Heusler GaVCo$_{2}$(211) / r2SCAN / surface formation energy: 2.8 J/m2
ZnNiSb$_{2}$(11$\bar{2}$0) (P$\bar{3}$m1, No. 164), ISPIN = 1 / r2SCAN / surface formation energy: 0.6 J/m2
C49 hafnium digermanide(021) / r2SCAN / surface formation energy: 1.0 J/m2
Ca$_{16}$Ge$_{15}$SiO$_{48}$(1$\bar{1}$0) (P$\bar{1}$, No. 2) / r2SCAN / surface formation energy: 1.3 J/m2
AlSbI$_{6}$(21$\bar{1}$) (P2$_{1}$/m, No. 11) / r²SCAN+rVV10 / surface formation energy: 0.1 J/m2
Fe$_{4}$NiCdO$_{8}$(01$\bar{1}$5) (R3m, No. 160) / r²SCAN+U (remark: may be polar) / surface formation energy: 1.3 J/m2
Nb4WSi3 (I4/mcm), (101) surface / r2SCAN / surface formation energy: 2.6 J/m2
KSbTeO6 (P-31c), (0001) surface / r2SCAN (remark: may be polar) / surface formation energy: 1.0 J/m2
Co$_{4}$Cr(121) (I4/m, No. 87) / r2SCAN / surface formation energy: 2.2 J/m2
Al$_{9}$NiCoRb(11$\bar{2}$0) (P$\bar{6}$m2, No. 187), ISPIN = 1 / r2SCAN / surface formation energy: 1.3 J/m2
Sn$_{3}$Zr$_{5}$C(0001) (P6$_{3}$/mcm, No. 193) / r2SCAN / surface formation energy: 1.7 J/m2
GaYBa$_{2}$Te$_{5}$(061) (Cmc2$_{1}$, No. 36) / r²SCAN+rVV10 (remark: perhaps lowered by a distortion) / surface formation energy: 0.6 J/m2
NbTa$_{6}$(32$\bar{5}$1) (R$\bar{3}$, No. 148) / r²SCAN+rVV10 / surface formation energy: 3.1 J/m2
Mg2Co3Si (R-3m), (01-15) surface / r2SCAN / surface formation energy: 1.9 J/m2
PbGe$_{7}$(310) (P$\bar{4}$3m, No. 215) / r2SCAN / surface formation energy: 0.9 J/m2
Ca3AuSn3 (C2/m), (10-1) surface / r2SCAN / surface formation energy: 0.7 J/m2
cuspidine-type Ga$_{2}$Gd$_{4}$O$_{9}$(20$\bar{1}$) / r2SCAN / surface formation energy: 1.1 J/m2
FeSbTe(11$\bar{1}$) (P2$_{1}$/c, No. 14) / r2SCAN / surface formation energy: 0.7 J/m2
Rh$_{3}$Li(101) (Imm2, No. 44) / r2SCAN / surface formation energy: 2.1 J/m2
In$_{3}$Sc$_{10}$Te$_{3}$(10$\bar{1}$2) (P$\bar{6}$2m, No. 189) / r²SCAN+rVV10 / surface formation energy: 1.2 J/m2
zinc(II) sulfate(100) (I$\bar{4}$, No. 82) / r2SCAN / surface formation energy: 0.5 J/m2
GaZr4N3 (P63/mmc), (10-10) surface / PBEsol / surface formation energy: 1.9 J/m2
AgGe$_{2}$As$_{3}$(101) (Cc, No. 9) / r2SCAN / surface formation energy: 0.5 J/m2
AlSr$_{2}$Ge$_{3}$(10$\bar{1}$3) (P3m1, No. 156) / r2SCAN / surface formation energy: 0.7 J/m2